A 2D slab of HfSn2Te3Se3 was studied in PET-MAD-S 1.6 (machine-learned potential), where its mixing energy relative to isostructural HfSn2Se6 and HfSn2Te6 sheets equals -0.343 meV per atom.